monoclinic GaSi3C3N [Pm] by r²SCAN => energy above hull 43 meV/atom, cohesive energy 5.97 eV/atom, density 4.03 g/cm³